First-principles data

Calculations on Sr3Co(CN)3 in P63/m with DFT (r2SCAN) yield a shear modulus of 27.9 GPa, a Young's modulus (Y) of 73.3 GPa, a transverse contraction ratio of 0.32, a theoretical density of 3.78 g/cc, a hydrostatic bulk modulus of 66.2 GPa and a universal elastic anisotropy index of 0.86.